Calculated properties

r2SCAN meta-GGA predicts that Y<sub>2</sub>CuSn<sub>2</sub> [C2/m] has a number of 5p electrons per tin atom in filled states of 3.1 and a Sn 5p-band center vs. E<sub>F</sub> (occupied states) of -2.67 eV.